With r2SCAN, we obtain for Sn substituting for Cu in Cu2ZnGeTe4 in I-42m (1 in 8) (remark: doubtful) an energy of substitution of 1.68 eV.

Calculations on the Li_Sc defect in zircon scandium orthovanadate (1 in 6) with HSE06 (remark: doubtful: it includes the strain energy of another functional's geometry) yield an energy of substitution of 10.61 eV.

With r2SCAN+rVV10, we obtain for the Cd_Lu defect in fergusonite lutetium orthoniobate (1 in 4) an energy of substitution of 9.12 eV.

Calculations on the Sb_Ti defect (site 1 of 2) in Cu2 O8 Ti3 in C2/m (1 in 6) with PET-OMat-S+D3(BJ) (machine-learned potential) (remark: not the ground state) yield an energy of substitution of 4.69 eV.

Calculations on the Ge_C defect in C1 Mn3 Sn1 in Pm-3m (1 in 8) with PBEsol yield an energy of substitution of 4.82 eV.

Calculations on the Ta_Nb defect (6-fold site) in Nb1 O5 Se1 in P1 (1 in 4) with PBEsol yield an energy of substitution of -0.59 eV.

With r2SCAN+SOC, we obtain for the Pt_Ru defect in La1 Ru1 Si2 in P21/m (1 in 8) (remark: doubtful: it includes the strain energy of another functional's geometry) an energy of substitution of -0.56 eV.

With HSE06+D3(BJ), we obtain for the Mo_P defect in H4 I1 P1 in P4/nmm (1 in 8) (remark: doubtful: it includes the strain energy of another functional's geometry) an energy of substitution of 4.21 eV.

With LDA, we obtain for the Hf_Pb defect in β-plumbous oxide in Pbcm (1 in 16) (remark: doubtful: it includes the strain energy of another functional's geometry) an energy of substitution of -2.94 eV.

With HSE06, we obtain for the Ni_Zn defect in Pt1 Sr1 Zn1 in P-6m2 (1 in 8) (remark: doubtful) an energy of substitution of 0.99 eV.

With r2SCAN+SOC, we obtain for the Cl_Te defect (site 2 of 2) in Mo1 Se4 Ta2 Te2 in P3m1 (1 in 8) (remark: doubtful: it includes the strain energy of another functional's geometry) an energy of substitution of -0.56 eV.

Calculations on the Au_Mo defect in beta-molybdenum digermanide in I4/mmm (1 in 16) with HSE06 yield an energy of substitution of 3.13 eV.

With SOGGA, we obtain for Zr substituting for La (20-fold site) in La3Pt8Ni in R-3m (1 in 12) (remark: doubtful: it includes the strain energy of another functional's geometry) an energy of substitution of 1.72 eV.

Calculations on the Cd_Mg defect in Ag1 Au1 Mg2 in Fm-3m (1 in 16) with r2SCAN+SOC (remark: doubtful: it includes the strain energy of another functional's geometry) yield an energy of substitution of 0.52 eV.

Calculations on the Pd_Nb defect in δ′-niobium(III) nitride in P63/mmc (1 in 18) with PBEsol yield an energy of substitution of 3.95 eV.

Calculations on the Si_Zn defect in zinc-blende ZnS in F-43m (1 in 16) with LDA (remark: doubtful: it includes the strain energy of another functional's geometry) yield an energy of substitution of 2.94 eV.